{"formula": "Al2 C4 Ti3 W3", "sg": "P3m1, no. 156", "case": "+1.6% uniaxial strain along [0001]", "xc": "PBEsol", "density of states within about 0.4 eV of the Fermi level [states/eV per atom]": 0.389, "energy relative to the unstrained cell [meV/atom]": 2.927, "uniaxial stress, positive in tension [GPa]": 4.970}
{"formula": "As1 Cs1 Cu1", "sg": "C2/m, no. 12", "xc": "r2SCAN", "lattice constant a [Å]": 14.09, "lattice constant b [Å]": 4.168, "lattice constant c [Å]": 6.750, "density [g/cm³]": 4.781, "β of the conventional cell [°]": 107.9}
{"formula": "Co2 Ir1 Mo1 Si5", "sg": "Cm, no. 8", "xc": "LDA", "remark": "doubtful: it includes the strain energy of another functional's geometry", "formation energy [eV/atom]": -0.5}
{"formula": "Mn3 Sb1", "sg": "Cmcm, no. 63", "xc": "r2SCAN", "calculated band gap [eV]": 0.0}
{"formula": "Co1 In6 Mn5", "sg": "Immm, no. 71", "xc": "HSE06", "density of states within about 0.4 eV of the Fermi level [states/eV per atom]": 0.366, "spin polarisation near the Fermi level [%]": -17.42, "largest spin moment on one atom [μB]": 4.275}
{"formula": "otavite (CdCO3)", "sg": "R-3c", "xc": "PBEsol", "calculated band gap [eV]": 2.8}
{"formula": "S1 Sb8 Se5 Te6", "sg": "Cm, no. 8", "case": "+3% uniaxial strain along [100]", "xc": "r2SCAN+D3(BJ)", "hole mass (harmonic mean over directions) [m_e]": 0.455, "energy relative to the unstrained cell [meV/atom]": 1.967, "uniaxial stress, positive in tension [GPa]": 0.696}
{"formula": "In2 Ru1", "sg": "P4/mmm, no. 123", "xc": "LDA", "density of states within about 0.4 eV of the Fermi level [states/eV per atom]": 0.493}